HSE06 run on C dangling bond (backed by three C, a C on a Si site of the top layer) with added F near the interface of SiO2 on the polar faces of 4H-SiC (model 4), 1.1 Å from the SiO2/4H-SiC(0001) Si-face interface (interface 1), on the 4H-SiC side (remark: one site in one model; the site was built around H, so may be tight; a lower structure may be missing; not checked against measurements) finished: passivation energy (negative if exothermic) relative to molecular F2, for EF at the 4H-SiC mid-gap = -3.63 eV, passivation reaction energy (negative if exothermic) from HF, releasing 1/2 H2 (Fermi level at mid-gap of 4H-SiC) = -0.73 eV
HSE06 run on an O vacancy with added 2 F near the interface of amorphous Al2O3 on amorphous In3GaZn2O8, 0.4 Å into the amorphous In3GaZn2O8 from interface 1 (remark: one site in one model; a lower structure may be missing; not checked against measurements) finished: passivation energy with respect to molecular F2 for EF at midgap of amorphous In3GaZn2O8 (exothermic < 0) = -4.43 eV, energy of the passivation reaction with 2 HF that releases H2 (negative = exothermic), EF at midgap of amorphous In3GaZn2O8 = 1.38 eV
r2SCAN run on O-deficient site (V_O) with added F close to the a-Al2O3/a-InGaZnO4 interface, 2.0 Å into the a-Al2O3 from interface 2 (remark: one site in one model; a lower structure may be missing; not checked against measurements) finished: passivation energy with respect to molecular F2 for EF at midgap of amorphous InGaZnO4 (exothermic < 0) = -3.71 eV, energy of reaction for passivation from HF with 1/2 H2 given off, Fermi energy at midgap of amorphous InGaZnO4 (negative = exothermic) = -0.90 eV
HISS run on an O vacancy with added 2 F near the interface of amorphous HfO2 on amorphous In3GaZn2O8, 0.0 Å into the amorphous HfO2 from interface 2 (remark: one site in one model; includes a wider rearrangement of the stack; a lower structure may be missing; not checked against measurements) finished: passivation energy with respect to molecular F2 for EF at midgap of amorphous In3GaZn2O8 (exothermic < 0) = -5.07 eV, energy of the passivation reaction with 2 HF that releases H2 (negative = exothermic), EF at midgap of amorphous In3GaZn2O8 = 1.01 eV
r2SCAN run on an O vacancy with added F near the interface of amorphous Al2O3 on β-Ga2O3(-201), 1.1 Å into the β-Ga2O3 from interface 1 (remark: one site in one model; not checked against measurements) finished: passivation reaction energy (negative if exothermic) exchanging atoms with F2 molecules (Fermi level at mid-gap of β-Ga2O3) = -5.10 eV, passivation reaction energy (negative if exothermic) from HF, releasing 1/2 H2 (Fermi level at mid-gap of β-Ga2O3) = -2.28 eV
HISS run on defect complex V_O + 2 F near the heterointerface of an amorphous HfO2 film on amorphous InGaZn4O7, 1.0 Å into the a-HfO2 from interface 1 (remark: one site in one model; the defect moves or rebonds away from this site; a lower structure may be missing; not checked against measurements) finished: passivation energy with respect to molecular F2 for EF at midgap of amorphous InGaZn4O7 (exothermic < 0) = -4.33 eV, energy of the passivation reaction with 2 HF that releases H2 (negative = exothermic), EF at midgap of amorphous InGaZn4O7 = 1.75 eV
HSE06 run on Ge dangling bond (backed by two Si and one Ge) with added F near the interface of SiO2 on relaxed Si0.25Ge0.75(001), located in Si0.25Ge0.75, interface 1 at a distance of 0.9 Å (remark: one site in one model; the site was built around H, so may be tight; a lower structure may be missing; not checked against measurements) finished: passivation energy referenced to molecular F2 (negative = exothermic, EF at mid-gap of Si0.25Ge0.75) = -3.88 eV, passivation reaction energy (negative if exothermic) from HF, releasing 1/2 H2 (Fermi level at mid-gap of Si0.25Ge0.75) = -0.97 eV
HSE06 run on an O vacancy with added F near the interface of amorphous Al2O3 on amorphous InGaZn4O7, 0.2 Å into the amorphous Al2O3 from interface 1 (remark: one site in one model; a nearby site is lower; a lower state of another sort isn't counted; a lower structure may be missing; not checked against measurements) finished: passivation energy with respect to molecular F2 for EF at midgap of amorphous InGaZn4O7 (exothermic < 0) = -3.59 eV, energy of reaction for passivation from HF with 1/2 H2 given off, Fermi energy at midgap of amorphous InGaZn4O7 (negative = exothermic) = -0.68 eV
HISS run on substitutional Sn on the Ga site plus added F near the a-SiO2/a-InGaZnO4 heterointerface (interface model 2), 2.5 Å into the a-InGaZnO4 from interface 1 (remark: one site in one model; includes a wider rearrangement of the stack; not checked against measurements) finished: passivation energy with respect to molecular F2 for EF at midgap of amorphous InGaZnO4 (exothermic < 0) = -1.74 eV, energy of reaction for passivation from HF with 1/2 H2 given off, Fermi energy at midgap of amorphous InGaZnO4 (negative = exothermic) = 1.30 eV
HISS run on Si dangling bond (backed by two Si and one O) with added F near the interface of HfO2/nitrided SiO2 on Si(001), 0.4 Å deep in Si, interface 4, bottom Si(001)/SiO2 interface (remark: one site in one model; the site was built around H, so may be tight; a lower structure may be missing; not checked against measurements) finished: passivation energy relative to F2 molecules (negative if exothermic) with the Fermi level at Si midgap = -5.66 eV, passivation energy with HF, releasing 1/2 H2 (negative if exothermic, Fermi level at Si midgap) = -2.62 eV
HSE06 run on O-deficient site (V_O) with added F close to the a-HfO2/a-InGaZnO4 interface, 6.3 Å into the a-InGaZnO4 from interface 1 (remark: one site in one model; a nearby site is lower; a lower state of another sort isn't counted; a lower structure may be missing; not checked against measurements) finished: passivation energy with respect to molecular F2 for EF at midgap of amorphous InGaZnO4 (exothermic < 0) = -3.15 eV, energy of reaction for passivation from HF with 1/2 H2 given off, Fermi energy at midgap of amorphous InGaZnO4 (negative = exothermic) = -0.24 eV
HSE06 run on regular Si-Si bond with added F near the interface of Si4O5N2 on Si(001), in the silicon, 1.0 Å away from interface 1 (remark: one site in one model; not checked against measurements) finished: passivation energy relative to F2 molecules (negative if exothermic) with the Fermi level at Si midgap = -3.57 eV, passivation energy with HF, releasing 1/2 H2 (negative if exothermic, Fermi level at Si midgap) = -0.66 eV
HSE06 run on an N vacancy with added F near the interface of pseudomorphic Al0.25Ga0.75N on GaN(0001), 1.6 Å into the GaN from interface 1, the Ga face, (0001), of GaN against Al0.25Ga0.75N (remark: one site in one model; not checked against measurements) finished: passivation energy referenced to molecular F2 (negative = exothermic, EF at mid-gap of GaN) = -4.23 eV, passivation reaction energy (negative if exothermic) from HF, releasing 1/2 H2 (Fermi level at mid-gap of GaN) = -1.33 eV
HISS run on an As dangling bond (backed by one Al, one Ga and one In) with added F near the interface of Al2O3 on As-terminated In0.5Ga0.5As(001), 1.1 Å into the In0.5Ga0.5As from interface 1, the upper As-terminated (001) face of In0.5Ga0.5As against Al2O3 (remark: one site in one model; the site was built around H, so may be tight; a lower structure may be missing; the passivant doesn't stay bonded at the defect; the defect moves or rebonds away from this site; not checked against measurements) finished: passivation energy referenced to molecular F2 (negative = exothermic, EF at mid-gap of In0.5Ga0.5As) = -4.59 eV, passivation reaction energy (negative if exothermic) from HF, releasing 1/2 H2 (Fermi level at mid-gap of In0.5Ga0.5As) = -1.55 eV
HSE06 run on near-interfacial V_O (F added) in HfO2/Si(001), 0.3 Å into the amorphous HfO2 from interface 1, the upper (001) face of Si against HfO2 (remark: one site in one model; the defect moves or rebonds away from this site; a nearby site is lower; not checked against measurements) finished: passivation energy relative to F2 molecules (negative if exothermic) with the Fermi level at Si midgap = -4.31 eV, passivation energy with HF, releasing 1/2 H2 (negative if exothermic, Fermi level at Si midgap) = -1.41 eV
HSE06 run on an O vacancy with added F near the interface of amorphous HfO2 on amorphous In2O3, 2.0 Å into the amorphous HfO2 from interface 1 (remark: one site in one model; a lower structure may be missing; not checked against measurements) finished: passivation energy with respect to molecular F2 for EF at midgap of amorphous In2O3 (exothermic < 0) = -2.94 eV, energy of reaction for passivation from HF with 1/2 H2 given off, Fermi energy at midgap of amorphous In2O3 (negative = exothermic) = -0.03 eV
HISS run on Si dangling bond (backed by two Si and one Ge) with added F near the interface of HfO2/SiO2 on Si0.5Ge0.5(001) strained to Si, d = 0.6 Å into Si0.5Ge0.5, measured from interface 1 (SiO2 on the upper (001) face of Si0.5Ge0.5) (remark: one site in one model; the site was built around H, so may be tight; a lower structure may be missing; not checked against measurements) finished: passivation energy referenced to molecular F2 (negative = exothermic, EF at mid-gap of Si0.5Ge0.5) = -5.14 eV, passivation reaction energy (negative if exothermic) from HF, releasing 1/2 H2 (Fermi level at mid-gap of Si0.5Ge0.5) = -2.10 eV
HSE06 run on an O vacancy with added 2 F near the interface of Al2O3 on Al0.25Ga0.75N(0001), 1.1 Å into the amorphous Al2O3 from interface 2, the N face, (000-1), of Al0.25Ga0.75N against Al2O3 (remark: one site in one model; the defect moves or rebonds away from this site; not checked against measurements) finished: passivation energy referenced to molecular F2 (negative = exothermic, EF at mid-gap of Al0.25Ga0.75N) = -8.77 eV, passivation reaction energy (negative if exothermic) from 2 HF, releasing H2 (Fermi level at mid-gap of Al0.25Ga0.75N) = -2.96 eV
r2SCAN run on Ga dangling bond (backed by three N) with added F near the interface of Al2SiO5 on GaN(0001), distance from interface 1 0.8 Å, within GaN, (0001) Ga-face in contact with Al2SiO5 (remark: one site in one model; the site was built around H, so may be tight; a lower structure may be missing; the passivant also bonds to other atoms; not checked against measurements) finished: passivation energy referenced to molecular F2 (negative = exothermic, EF at mid-gap of GaN) = -3.65 eV, passivation reaction energy (negative if exothermic) from HF, releasing 1/2 H2 (Fermi level at mid-gap of GaN) = -0.83 eV
HSE06 run on Si dangling bond (backed by three O) with added F near the interface of SiO2 on Si(110), 4.3 Å into the a-SiO2 from interface 2 (remark: one site in one model; the site was built around H, so may be tight; a lower structure may be missing; not checked against measurements) finished: passivation energy relative to F2 molecules (negative if exothermic) with the Fermi level at Si midgap = -5.85 eV, passivation energy with HF, releasing 1/2 H2 (negative if exothermic, Fermi level at Si midgap) = -2.94 eV
HSE06 run on an O vacancy with added F near the interface of amorphous Al2O3 on bixbyite In2O3(001), 1.9 Å into the amorphous Al2O3 from interface 1 (remark: one site in one model; includes a wider rearrangement of the stack; a lower structure may be missing; not checked against measurements) finished: passivation energy (negative if exothermic) referenced to molecular F2, for EF at mid-gap in bixbyite In2O3 = -2.50 eV, passivation reaction energy (negative if exothermic) from HF, releasing 1/2 H2 (Fermi level at mid-gap of bixbyite In2O3) = 0.41 eV
HISS run on defect complex V_O + 2 F near the heterointerface of an amorphous HfO2 film on amorphous InGa3Zn2O8, 1.4 Å into the a-InGa3Zn2O8 from interface 1 (remark: one site in one model; includes a wider rearrangement of the stack; a lower structure may be missing; not checked against measurements) finished: passivation energy with respect to molecular F2 for EF at midgap of amorphous InGa3Zn2O8 (exothermic < 0) = -3.85 eV, energy of the passivation reaction with 2 HF that releases H2 (negative = exothermic), EF at midgap of amorphous InGa3Zn2O8 = 2.23 eV
HSE06 run on defect complex V_O + 2 F near the heterointerface of an amorphous HfO2 film on amorphous SiO2, 1.2 Å into the a-HfO2 from interface 1 (remark: one site in one model; a nearby site is lower; a lower state of another sort isn't counted; a lower structure may be missing; includes a wider rearrangement of the stack; not checked against measurements) finished: passivation energy with respect to molecular F2 for EF at midgap of amorphous HfO2 (exothermic < 0) = -8.22 eV, energy of the passivation reaction with 2 HF that releases H2 (negative = exothermic), EF at midgap of amorphous HfO2 = -2.41 eV
HSE06 run on Ga dangling bond (backed by three N) with added F near the interface of SiO2 on the polar faces of Al0.25Ga0.75N, 0.6 Å inside Al0.25Ga0.75N from interface 1, where its (0001) metal face meets SiO2 (remark: one site in one model; the site was built around H, so may be tight; a lower structure may be missing; the passivant also bonds to other atoms; not checked against measurements) finished: passivation energy referenced to molecular F2 (negative = exothermic, EF at mid-gap of Al0.25Ga0.75N) = -3.34 eV, passivation reaction energy (negative if exothermic) from HF, releasing 1/2 H2 (Fermi level at mid-gap of Al0.25Ga0.75N) = -0.44 eV